- polar orthorhombic (Pca21) ZrO2 with Y on 18.8% of the cation sites and compensating vacancies on 4.69% of the O sites, 0 GPa, Zr26Y6O61 quasirandom supercell, single configuration, single domain, 1-axis on the long axis, 3-axis on the polarization vector as defined from cubic fluorite: r²SCAN (remark: not checked against measurements; the polar phase is strongly distorted; a more distorted form of the stress-free polar phase is lower) elastic constant C44 63 GPa, elastic constant C55 53 GPa, elastic constant C66 73 GPa